First-principles data

DFT-HSE06 run on ordered Cu2HgSi0.5Ge0.5S4 in Pm, no. 6 finished: unit cell dimension a = 6.314 Å, cell parameter along the b axis = 7.682 Å, c = 6.558 Å, mass density = 5.286 g/cc, mean nearest-neighbour distance = 2.266 Å, lattice parameter β (conventional cell) = 90.07 degrees
LDA (VWN) run on YAu2Ge2 in I4/mmm, no. 139, at the lattice parameters of YPd2Ge2 finished: near-Fermi-level density of states (DOS, window half-width ≈ 0.2 eV) = 0.248 states/eV per atom
r²SCAN-L run on NiAl4 in R-3m, no. 166 finished: average volume per atom = 14 Å^3/atom
DFT-PBEsol run on YCuGe in P63mc, on the lattice of YAuGe finished: mean nearest-neighbour distance = 2.718 Å, mean distance d_avg of the 3 nearest atoms from the Cu site = 2.593 Å
rVV10 run on NbSnS2Se2 in P-3m1, +1.2% biaxial strain in the (0001) plane finished: average volume per atom = 23 Å^3/atom
mBEEF run on Mn2CoZn in P4mm, no. 99 finished: near-Fermi-level density of states (DOS, window half-width ≈ 0.2 eV) = 0.787 states/eV per atom, avg. Fermi velocity vF = 2.594 10⁵ m/s, degree of spin polarisation around EF = -53.66 %, maximum local spin moment = 3.950 μB
r²SCAN-L run on HfSn2GeO8 in Pmmm finished: computed band gap = 1.5 eV
DFT-PBEsol run on SnPbSi in Imm2, no. 44, at the lattice parameters of SnGeSi finished: near-Fermi-level density of states (DOS, window half-width ≈ 0.2 eV) = 0.194 states/eV per atom
PET-OMAD-S (machine-learned potential) run on CdSnPAs in I212121, no. 24, (100)-plane biaxial strain: +2%, cell clamped out of plane finished: minimum optical phonon frequency ω_min at the Γ point (imaginary modes negative) = 54.08 cm-1
WC run on A15 V3Pt in Pm-3n, +0.75% uniaxial strain along [110] finished: near-Fermi-level density of states (DOS, window half-width ≈ 0.2 eV) = 1.459 states/eV per atom
r²SCAN+D4 run on BAl2N3 in Cc, no. 9, (100) biaxial strain, ε = +2% finished: average electronic part of the relative permittivity = 4.534, static refractive index n(0) averaged over directions = 2.129
DFT-PBEsol run on Al3Co4Si4 in I-43m finished: near-Fermi-level density of states (DOS, window half-width ≈ 0.4 eV) = 0.399 states/eV per atom
DFT-HSE06 run on Lu3HfPd4 in Cm, no. 8, ε_[001] = +1.6%, uniaxial finished: average volume per atom = 21 Å^3/atom
DFT-r2SCAN run on KMg4Sb3 in R-3m, no. 166, (0001) biaxial strain, ε = +3% (remark: without LO-TO splitting) finished: highest optical phonon frequency at Γ = 306 cm-1
DFT-PBEsol run on CsNa2H3 in Immm, no. 71 finished: formation energy = -0.2 eV per atom
DFT (LDA) run on NaAuH2 in R-3m, no. 166 (remark: doubtful: it relaxed to a cell whose proportions differ from the given one's by over 8%) finished: bulk modulus = 35 GPa
DFT-PBEsol run on ordered In2Si0.5Ge1.5O7 in R-3m, no. 166 finished: average volume per atom = 10 Å^3/atom
TASK run on ZnCP2 in R-3m finished: computed band gap = 0.0 eV
DFT-HSE06 run on Mg2SnO4 in Pbam finished: computed band gap = 4.7 eV
TASK run on MgGa2SnN4 in I-42m, no. 121 finished: electron effective mass = 0.19 m0
DFT-PBEsol run on Ti4TaCo3 in P4/mmm, no. 123 finished: minimum optical phonon frequency ω_min at the Γ point (imaginary modes negative) = 67.96 cm-1
DFT-PBEsol run on HfZrTi2N4 in Pmm2 (remark: without LO-TO splitting) finished: highest optical phonon frequency at Γ = 684 cm-1
MS-PBEl run on W2GaC in P63/mmc, no. 194, pressure: 4.5 GPa finished: average volume per atom = 13 Å^3/atom
SevenNet-l3i5 (machine-learned potential) run on ordered AuGaTe1.5Se0.5 in C2, no. 5 finished: minimum optical phonon frequency ω_min at the Γ point (imaginary modes negative) = 14.10 cm-1
PET-MAD-S 1.6 (machine-learned potential) run on La7In in Fm-3m, no. 225, ε_[110] = +3%, uniaxial (remark: doubtful: this method may have relaxed the cell to another structure than the given one) finished: average volume per atom = 34 Å^3/atom
DFT-HSE06 run on ordered Mg0.25Cd0.75S0.5Se0.5 in R3m, no. 160, (0001) biaxial strain, ε = -1% finished: unit cell dimension a = 3.860 Å, c = 38.55 Å, mass density = 5.845 g/cc, mean nearest-neighbour distance = 2.724 Å, minimum first-shell distance around S = 2.645 Å, first-shell S bond distance (max.) = 2.746 Å
DFT-PBEsol run on YAgSi in P-62m, no. 189 finished: formation energy = -0.7 eV per atom
PET-OMat-S+D3(BJ) (machine-learned potential) run on ordered Hf0.75Zr0.25Cl2 in R3m, no. 160 finished: Hill-averaged shear modulus GH = 23.15 GPa, aggregate Young's modulus Y (VRH) = 56.82 GPa, second-order elastic constant C11 = 148.5 GPa, second-order elastic constant C12 = 15.53 GPa, second-order elastic constant C13 = 9.29 GPa, second-order elastic constant C33 = 30.22 GPa
DFT-HSE06 run on ordered RhCd0.5Hg1.5 in Cmmm, no. 65 finished: average volume per atom = 18 Å^3/atom
DFT-PBEsol run on ordered AlP0.8As0.2 in I-4, no. 82 finished: isotropic aggregate VS = 4.093 km s⁻¹, elastic Debye temperature θD = 492.6 K
DFT-PBEsol run on Li2BaTiO4 in I-42m, no. 121 finished: electron effective mass = 1.56 m0
OFR2 run on Ti2AuH2 in I4/mmm, no. 139 finished: near-Fermi-level density of states (DOS, window half-width ≈ 0.2 eV) = 0.861 states/eV per atom